tetragonal FeAuZn(1 1 0) (No. 129) (slab thickness = 8.3 Å) was studied in HSE06, where its magnetic moment equals 1.01 μB/atom.
cubic Zr2MoRh(1 1 0) (No. 225) (slab thickness = 9.2 Å) was studied in rev-vdW-DF2, where its density of states within about 0.2 eV of the Fermi level equals 1.050 states/eV per atom.
V substituting for Cu in chalcopyrite CuAlS2 (I-42d) (1 in 10) was studied in r²SCAN, where its substitution energy equals 0.96 eV.
Within LDA, substitutional Pd on the Co site (Pd_Co) (next to 8 Si) in tetragonal VCo3Si5 (No. 119) (1 out of 12) is found to have a density of states within about 0.4 eV of the Fermi level of 0.316 states/eV per atom.